DFT results

An H atom (neighbours In at 1.80 Å (which has 5 O), In at 2.16 Å (3 O); nearest O at 2.42 and 2.65 Å) at an O vacancy holding one H (charge -1; as H on metal; the missing O was bonded to 3 In; nearest metals In at 1.6 Å, In at 2.1 Å, In at 2.2 Å, Ga at 2.9 Å and Ga at 3.5 Å) in InGaZnO4 (amorphous, quench rate = 3 K/ps) was studied in r²SCAN (remark: such values missed their lab check, which had only other elements; a learned potential made the glass; metals trap two of the electrons, and in HSE06 such forms are almost never as stable as charge +1), where its ²H quadrupole coupling C_Q (eQV_zz/h) equals 0.052 MHz and its asymmetry ηQ of the quadrupole coupling tensor equals 0.23.